crystal	case	theory	remark	result
CH₂NH* → CH₂* + NH* on Ru(0001)	-	harmonic transition-state theory on r2SCAN+rVV10//rev-vdW-DF2	the same calculation in rev-vdW-DF2 missed its lab check on barriers	log10 of the rate constant of the forward reaction in s⁻¹ at 200 °C 3.1; log10 of the rate constant of the forward reaction in s⁻¹ at 300 °C 4.9; log10 of the rate constant of the forward reaction in s⁻¹ at 400 °C 6.2; log10 of the backward rate constant in site⁻¹ s⁻¹ at 300 °C and unit coverages -5.4; reactive sticking coefficient at 300 °C (log10) 0.0
conversion of adsorbed CH₃CCCCH₃ and adsorbed oxygen into adsorbed CH₃CCCCH₂ and adsorbed OH on Mo(110)	-	harmonic transition-state theory on rev-vdW-DF2	this method missed its lab check on barriers	log10 of the forward rate constant in site⁻¹ s⁻¹ at 200 °C and unit coverages -1.6; log10 of the forward rate constant in site⁻¹ s⁻¹ at 300 °C and unit coverages 0.9; log10 of the forward rate constant in site⁻¹ s⁻¹ at 400 °C and unit coverages 2.6; log10 of the backward rate constant in site⁻¹ s⁻¹ at 300 °C and unit coverages 9.6
CH₂NH* → CH₂* + NH* on Rh(111)	-	harmonic transition-state theory on optB88-vdW//rev-vdW-DF2	the same calculation in rev-vdW-DF2 missed its lab check on barriers	log10 of the rate constant of the forward reaction in s⁻¹ at 200 °C 0.2; log10 of the rate constant of the forward reaction in s⁻¹ at 300 °C 2.6; log10 of the rate constant of the forward reaction in s⁻¹ at 400 °C 4.3; log10 of the backward rate constant in site⁻¹ s⁻¹ at 300 °C and unit coverages -0.4; reactive sticking coefficient at 300 °C (log10) -1.2
reaction Cu(P(CH3)3)(acac)* → Cu(CH3C(O)CHC(CH2)O)(P(CH3)3)* + H* on Al-terminated θ-CuAl2(001)	acac: acetylacetonate	harmonic transition-state theory on RPBE//rev-vdW-DF2	a bond is so stretched that an adsorbate may be little more than its pieces; a reactant or product has no intact minimum	log10 of the rate constant of the forward reaction in s⁻¹ at 200 °C -3.8; log10 of the rate constant of the forward reaction in s⁻¹ at 300 °C -0.8; log10 of the rate constant of the forward reaction in s⁻¹ at 400 °C 1.3
splitting of surface-bound AlH₂(N(CH₃)₃) into surface-bound AlH₂ and N(CH₃)₃ fragments on the (0001) face of cobalt	-	harmonic transition-state theory on optB88-vdW//rev-vdW-DF2	the same calculation in rev-vdW-DF2 missed its lab check on barriers; only an estimate, as no saddle converged; a reactant or product has no intact minimum; further bonds break past the saddle	log10 of the rate constant of the forward reaction in s⁻¹ at 200 °C -1.6; log10 of the rate constant of the forward reaction in s⁻¹ at 300 °C 1.0; log10 of the rate constant of the forward reaction in s⁻¹ at 400 °C 2.8
the reaction SiH2CH3* → SiHCH3* + H* on Si-terminated MnP-type RhSi(011) (axes b < a < c)	-	harmonic transition-state theory on optB88-vdW//rev-vdW-DF2	the same calculation in rev-vdW-DF2 missed its lab check on barriers	log10 of the rate constant of the forward reaction in s⁻¹ at 200 °C 11.3; log10 of the rate constant of the forward reaction in s⁻¹ at 300 °C 11.6; log10 of the rate constant of the forward reaction in s⁻¹ at 400 °C 11.8; log10 of the backward rate constant in site⁻¹ s⁻¹ at 300 °C and unit coverages 10.1
the reaction CH3NC(CH3)NC* → CH2NC(CH3)NC* + H* on Ir(111)	-	harmonic transition-state theory on r2SCAN+rVV10//rev-vdW-DF2	the same calculation in rev-vdW-DF2 missed its lab check on barriers	log10 of the rate constant of the forward reaction in s⁻¹ at 200 °C 9.2; log10 of the rate constant of the forward reaction in s⁻¹ at 300 °C 9.8; log10 of the rate constant of the forward reaction in s⁻¹ at 400 °C 10.3; log10 of the backward rate constant in site⁻¹ s⁻¹ at 300 °C and unit coverages 4.7
elementary step SiH₂Cl₂* + * → SiH₂Cl* + Cl* on Cu(111)	-	harmonic transition-state theory on RPBE//rev-vdW-DF2	the reactant is unbound in this method, so this means little	log10 of the rate constant of the forward reaction in s⁻¹ at 200 °C 7.1; log10 of the rate constant of the forward reaction in s⁻¹ at 300 °C 8.1; log10 of the rate constant of the forward reaction in s⁻¹ at 400 °C 8.8
elementary step TaBr₂(ads) + H(ads) → TaBr(ads) + HBr(ads) on the Si-terminated (101̄2) surface of TaSi₂	-	harmonic transition-state theory on rev-vdW-DF2	this method missed its lab check on barriers	log10 of the forward rate constant in site⁻¹ s⁻¹ at 200 °C and unit coverages -3.1; log10 of the forward rate constant in site⁻¹ s⁻¹ at 300 °C and unit coverages -0.2; log10 of the forward rate constant in site⁻¹ s⁻¹ at 400 °C and unit coverages 1.8; log10 of the backward rate constant in site⁻¹ s⁻¹ at 300 °C and unit coverages 11.4
SiCl₂F* → SiClF* + Cl* on Ru/Si-terminated RuSi(110) with the CsCl structure	-	harmonic transition-state theory on rev-vdW-DF2	this method missed its lab check on barriers; the saddle is mainly another motion than the bond's breaking	log10 of the rate constant of the forward reaction in s⁻¹ at 200 °C 4.1; log10 of the rate constant of the forward reaction in s⁻¹ at 300 °C 5.7; log10 of the rate constant of the forward reaction in s⁻¹ at 400 °C 6.8; log10 of the backward rate constant in site⁻¹ s⁻¹ at 300 °C and unit coverages 8.7
reaction CoH(PF₃)₄* + H* → Co(PF₃)₄* + H₂* on the Al/Co-terminated CoAl(110) surface	-	harmonic transition-state theory on optB88-vdW//rev-vdW-DF2	the same calculation in rev-vdW-DF2 missed its lab check on barriers; only an estimate, as no saddle converged	log10 of the forward rate constant in site⁻¹ s⁻¹ at 200 °C and unit coverages 5.9; log10 of the forward rate constant in site⁻¹ s⁻¹ at 300 °C and unit coverages 7.1; log10 of the forward rate constant in site⁻¹ s⁻¹ at 400 °C and unit coverages 8.0; log10 of the backward rate constant in site⁻¹ s⁻¹ at 300 °C and unit coverages 3.6
reaction C2* → 2 C* on N-terminated ε-TaN(10-11)	-	harmonic transition-state theory on rev-vdW-DF2	this method missed its lab check on barriers; a much lower path may exist	log10 of the rate constant of the forward reaction in s⁻¹ at 200 °C -22.6; log10 of the rate constant of the forward reaction in s⁻¹ at 300 °C -16.4; log10 of the rate constant of the forward reaction in s⁻¹ at 400 °C -12.1; log10 of the backward rate constant in site⁻¹ s⁻¹ at 300 °C and unit coverages -7.0
the reaction Al(CH3CH(CH2)CH3)2(acac)* → Al(CH3CH(CH2)CH3)2* + acac* on Al/Ni-terminated NiAl(110)	acac: acetylacetonate	harmonic transition-state theory on rev-vdW-DF2	this method missed its lab check on barriers; only an estimate, as no saddle converged	log10 of the rate constant of the forward reaction in s⁻¹ at 200 °C 3.6; log10 of the rate constant of the forward reaction in s⁻¹ at 300 °C 5.6; log10 of the rate constant of the forward reaction in s⁻¹ at 400 °C 7.0; log10 of the backward rate constant in site⁻¹ s⁻¹ at 300 °C and unit coverages 4.7; reactive sticking coefficient at 300 °C (log10) -5.3
SiHI* -> SiI* + H* on IrSi(011) with Si termination, in the b < a < c setting	-	harmonic transition-state theory on r2SCAN+rVV10//rev-vdW-DF2	the same calculation in rev-vdW-DF2 missed its lab check on barriers; the saddle has no imaginary mode on a rigid slab	log10 of the rate constant of the forward reaction in s⁻¹ at 200 °C 7.6; log10 of the rate constant of the forward reaction in s⁻¹ at 300 °C 8.5; log10 of the rate constant of the forward reaction in s⁻¹ at 400 °C 9.1
the reaction CH3* → CH2* + H* on Al/Ir-terminated IrAl(110)	-	harmonic transition-state theory on optB88-vdW//rev-vdW-DF2	the same calculation in rev-vdW-DF2 missed its lab check on barriers	log10 of the rate constant of the forward reaction in s⁻¹ at 200 °C 6.6; log10 of the rate constant of the forward reaction in s⁻¹ at 300 °C 7.6; log10 of the rate constant of the forward reaction in s⁻¹ at 400 °C 8.2; log10 of the backward rate constant in site⁻¹ s⁻¹ at 300 °C and unit coverages 7.9
the reaction CH3C(CH)CH2* → CH3C(C)CH2* + H* on Al-terminated Al3Ta(110)	-	harmonic transition-state theory on rev-vdW-DF2	this method missed its lab check on barriers	log10 of the rate constant of the forward reaction in s⁻¹ at 200 °C 6.1; log10 of the rate constant of the forward reaction in s⁻¹ at 300 °C 7.4; log10 of the rate constant of the forward reaction in s⁻¹ at 400 °C 8.2; log10 of the backward rate constant in site⁻¹ s⁻¹ at 300 °C and unit coverages 9.8
dissociation of Mo(HCl)(NH₂)* into Mo(NH₂)* and HCl* on Mo/N-terminated β-Mo₂N(001)	-	harmonic transition-state theory on r2SCAN+rVV10//rev-vdW-DF2	the same calculation in rev-vdW-DF2 missed its lab check on barriers; only an estimate, as no saddle converged; further bonds break past the saddle	log10 of the rate constant of the forward reaction in s⁻¹ at 200 °C 8.5; log10 of the rate constant of the forward reaction in s⁻¹ at 300 °C 9.4; log10 of the rate constant of the forward reaction in s⁻¹ at 400 °C 10.0; log10 of the backward rate constant in site⁻¹ s⁻¹ at 300 °C and unit coverages 9.0
the reaction Ti(CH3CH(CH3)O)* → Ti* + CH3CH(CH3)O* on Al-terminated γ-TiAl(110)	-	harmonic transition-state theory on rev-vdW-DF2	this method missed its lab check on barriers	log10 of the rate constant of the forward reaction in s⁻¹ at 200 °C 1.7; log10 of the rate constant of the forward reaction in s⁻¹ at 300 °C 3.6; log10 of the rate constant of the forward reaction in s⁻¹ at 400 °C 5.0; log10 of the backward rate constant in site⁻¹ s⁻¹ at 300 °C and unit coverages 9.2
the reaction Rh(C2H5)F2* → Rh(C2H5)F* + F* on Al/Rh-terminated RhAl(110)	-	harmonic transition-state theory on r2SCAN+rVV10//rev-vdW-DF2	the same calculation in rev-vdW-DF2 missed its lab check on barriers	log10 of the rate constant of the forward reaction in s⁻¹ at 200 °C 7.3; log10 of the rate constant of the forward reaction in s⁻¹ at 300 °C 8.2; log10 of the rate constant of the forward reaction in s⁻¹ at 400 °C 8.9; log10 of the backward rate constant in site⁻¹ s⁻¹ at 300 °C and unit coverages 7.2
CH₃OH* dissociation to CH₃O* + H* on the NiSi(111) surface exposing both Ni and Si	-	harmonic transition-state theory on optB88-vdW//rev-vdW-DF2	the same calculation in rev-vdW-DF2 missed its lab check on barriers	log10 of the rate constant of the forward reaction in s⁻¹ at 200 °C 11.6; log10 of the rate constant of the forward reaction in s⁻¹ at 300 °C 11.8; log10 of the rate constant of the forward reaction in s⁻¹ at 400 °C 11.9; log10 of the backward rate constant in site⁻¹ s⁻¹ at 300 °C and unit coverages -1.7; reactive sticking coefficient at 300 °C (log10) 0.0
reaction NiCp(NO)* + H* → Ni(NO)* + CpH* on Si-terminated NiSi2(111)	-	harmonic transition-state theory on r2SCAN+rVV10//rev-vdW-DF2	the same calculation in rev-vdW-DF2 missed its lab check on barriers; a much lower path may exist	log10 of the forward rate constant in site⁻¹ s⁻¹ at 200 °C and unit coverages -4.9; log10 of the forward rate constant in site⁻¹ s⁻¹ at 300 °C and unit coverages -1.5; log10 of the forward rate constant in site⁻¹ s⁻¹ at 400 °C and unit coverages 0.9; log10 of the backward rate constant in site⁻¹ s⁻¹ at 300 °C and unit coverages -2.6
fluorine transfer from adsorbed MoF₅ to the Si-terminated (101̄1) surface of hexagonal MoSi₂ to form adsorbed MoF₄	-	harmonic transition-state theory on RPBE//rev-vdW-DF2	the surface itself rearranges; it probably has a faster way to split; further bonds break past the saddle	log10 of the rate constant of the forward reaction in s⁻¹ at 200 °C 11.8; log10 of the rate constant of the forward reaction in s⁻¹ at 300 °C 12.0; log10 of the rate constant of the forward reaction in s⁻¹ at 400 °C 12.1; log10 of the backward rate constant in site⁻¹ s⁻¹ at 300 °C and unit coverages 6.8; reactive sticking coefficient at 300 °C (log10) -0.1